Calculated properties

[r²SCAN] tetragonal Pt5Zn4Ga in No. 123: energy of formation = -0.62 eV per atom
[r²SCAN] Mg8RuGa2 in C2/m: energy of formation = -0.08 eV per atom
[r²SCAN+rVV10] orthorhombic Ba2ZnSb2 in No. 36: energy of formation = -1.01 eV per atom
[r²SCAN] monoclinic Y6PdSe3S2 in No. 12: energy of formation = -1.91 eV per atom
[r²SCAN+U] CuZn(SO4)2 in P21/c: energy of formation = -1.50 eV per atom
[r²SCAN+rVV10] monoclinic Na3La2NpSe6 in No. 12: energy of formation = -1.92 eV per atom
[r²SCAN] monoclinic Na2BiInO4 in No. 10: energy of formation = -1.60 eV per atom
[r²SCAN+rVV10] C4H7NO2S in P212121: energy of formation = -0.38 eV per atom
[r²SCAN] orthorhombic BaNi5Si3 in No. 63: energy of formation = -0.53 eV per atom
[r²SCAN] tetragonal Mg3Au4 in No. 139: energy of formation = -0.55 eV per atom
[r²SCAN] Sc3Zn2Ga in P-3m1: energy of formation = -0.51 eV per atom
[r²SCAN] Mn3GaC2 in P63/mmc: energy of formation = -0.09 eV per atom
[r²SCAN] rhombohedral Co3VSe4 in No. 160: energy of formation = -0.47 eV per atom
[r²SCAN+rVV10] Ba2HI2Cl in P-4m2: energy of formation = -1.98 eV per atom
[r²SCAN+rVV10] monoclinic Rb3Pm2AcSe6 in No. 12: energy of formation = -2.04 eV per atom
[r²SCAN+rVV10] Y2In3UTe6 in C2/m: energy of formation = -1.01 eV per atom
[r²SCAN+rVV10] trigonal Sb3SeI7 in No. 156: energy of formation = -0.35 eV per atom
[r²SCAN] apatite-type Sr5H(PO4)3: energy of formation = -3.01 eV per atom
[r²SCAN] rhombohedral Hf4ZnC2N in No. 166: energy of formation = -1.11 eV per atom
[r²SCAN] orthorhombic AcHF4 in No. 63: energy of formation = -3.56 eV per atom
[r²SCAN+rVV10] C32H34N2O2S2 in P-1: energy of formation = -0.11 eV per atom
[r²SCAN] MoIrGa in I4mm: energy of formation = -0.30 eV per atom
[r²SCAN] monoclinic Ca4Pt4Si3 in No. 15: energy of formation = -1.09 eV per atom
[r²SCAN+U] tetragonal manganic fluoride in No. 83: energy of formation = -2.75 eV per atom [experiment: MnF3 (C2/c): formation enthalpy -1071.1 kJ/mol (298 K)]